Computed values

In2Al2N3P (Pm) by TASK → density of states within about 0.4 eV of the Fermi level 0.021 states/eV per atom
Al3Pd4Ti (No. 166), neutral aluminum vacancy (site 2 of 2), calculated in a cell of 32 atoms by r2SCAN → density of states within about 0.4 eV of the Fermi level 0.510 states/eV per atom
TiMoAl6 (P4/mmm) by HSE12s → density of states within about 0.4 eV of the Fermi level 0.168 states/eV per atom
MoS2Se2Ta (No. 156), antimony-on-selenium substitution (site 1 of 4), sublattice concentration 1/12 by TASK → density of states within about 0.4 eV of the Fermi level 0.474 states/eV per atom
Ag2AlPd4 (No. 1) by WC → density of states within about 0.4 eV of the Fermi level 0.429 states/eV per atom
MnO4W (No. 2) by optB88-vdW → density of states within about 0.4 eV of the Fermi level 0.295 states/eV per atom, largest spin moment on one atom 4.008 μB [experiment: MnO4W (P2/c): ordered moment 4.42 μB (for Mn)]
Mg6SrZn4 (No. 187), neutral magnesium vacancy (11-fold site), calculated in a cell of 33 atoms by N12 → density of states within about 0.4 eV of the Fermi level 0.413 states/eV per atom
Mo3TiV4 (No. 123), neutral titanium vacancy, calculated in a cell of 32 atoms by rMS-RPBEl → density of states within about 0.4 eV of the Fermi level 1.190 states/eV per atom